DFT results

Ru7Ba2O18 (P-1, #2) / DFT-r2SCAN (remark: doubtful) / average DOS within approximately ±0.4 eV of the Fermi level 0.339 states/eV per atom / spin polarisation in the vicinity of the Fermi level -14.96 % / largest on-site spin moment 1.286 μB
GaCo8 (I4/mmm, #139), Zn at the Co position (Zn_{Co}) (next to 11 Co and 1 Ga), doped with 4.17% zinc / DFT-PBEsol / average DOS within approximately ±0.4 eV of the Fermi level 1.074 states/eV per atom / spin polarisation in the vicinity of the Fermi level -53.64 % / total spin moment m_s of the cell 33.18 μB / largest on-site spin moment 1.530 μB
GeSi5C6 (Cm, #8), Al at the Si position (Al_{Si}) (site 4 of 5), doped with 10% aluminum / rVV10 / average DOS within approximately ±0.4 eV of the Fermi level 0.051 states/eV per atom
Pd6NbCa (P4/mmm, #123), neutral Pd-site vacancy (V_{Pd}) (next to 4 Nb and 8 Pd), 32-site supercell / OFR2 (remark: doubtful) / average DOS within approximately ±0.4 eV of the Fermi level 0.376 states/eV per atom